Q: What does PBE+D3 give for Mg3Zn2CdO6 (space group P31m) (remark: doubtful: it includes the strain energy of another functional's geometry)?
A: The ΔE_f is -1.9 eV/atom.

Q: What does BLYP give for a ScAl2N3(10-10) slab (space group P-3m1) (9.1 Å slab)?
A: The CBM depth below vacuum is 2.4 eV.

Task: estimate the PET-OMat-S (machine-learned potential) result for the (11-20) surface of InAlPAs (space group P3m1) (6.1 Å film).
Answer: surface energy σ 0.6 J/m2

Q: What does PBEsol give for a Mg2Zn3Te5(010) slab (space group R3m) (8.7 Å slab)?
A: The mean nearest-neighbor separation is 2.629 Å, the film thickness (nucleus to nucleus) is 7.411 Å and the shortest interatomic distance d_min is 2.559 Å.

Q: What does PBEsol give for Br substituting for S (Br(S)) (4-fold site) in Ag5PS4Cl2 (space group Amm2) (substituted fraction x = 1/12)?
A: The ΔE_sub is 0.8 eV.

Q: What does PBE+D3(BJ) give for a 2D slab of Sn2SSe3 (space group C2/m) (number of layers: 1)?
A: The ΔE_f is -0.3 eV/atom.

Q: What does r²SCAN give for a rocksalt ZrN(001) slab (space group Fm-3m) (15.9 Å slab) (remark: doubtful)?
A: The electron work function is 2.1 eV.
As measured, ZrN (Fm-3m) has a work function of 3.9 eV.

Task: estimate the PET-OMAD-S (machine-learned potential) result for the (11-20) surface of Al2AsSb (space group R3m) (4.2 Å film).
Answer: surface energy σ 0.6 J/m2

Task: estimate the AM05 result for the (110) surface of HfNF (space group F-43m) (16.3 Å film).
Answer: calculated E_g (direct) 3.569 eV

Task: estimate the PBEsol result for a neutral vacancy on the Y sublattice (V(Y)) in YNbO4 (space group P2/c) (supercell size: 24 atoms).
Answer: M_tot per cell 3 μB and largest single-site spin moment (m_max) 0.443 μB

Q: What does PBEsol give for a slab model of the (001) surface of MgCuAl2 (≈14-Å-thick layer)?
A: The electron work function is 4.3 eV.

Task: estimate the PBEsol result for the (001) surface of rock-salt MgS (space group Fm-3m) (5.2 Å film).
Answer: surface energy σ 0.5 J/m2